Formula	Symmetry	Case	Method	Remark	Result
rhombohedral ordered Sn0.5Si1.5O3	R-3	-	MACE-MPA-0 (machine-learned potential)	doubtful: it includes the strain energy of another functional's geometry	E_form -1.7 eV atom⁻¹
orthorhombic Sr2HgAsSb	Cmc2_1	+0.5% biaxial strain parallel to (001)	PET-OMAD-S (machine-learned potential)	-	strain energy Es 0.402 meV per atom; mean biaxial stress (tension positive) 0.431 GPa